DFT results

When interstitial H at the asymmetric 70° grain boundary (10 -6 -4 1)/(8 -6 -2 -9) in hcp Ru (site ranked 102 of 112 from the most stable by a learned potential, 0.99 solute atoms per nm²) is calculated with DFT-PBEsol (remark: not checked against measurements), the impurity segregation energy from the most stable site in the ruthenium bulk (negative if the impurity is bound) is 0.49 eV.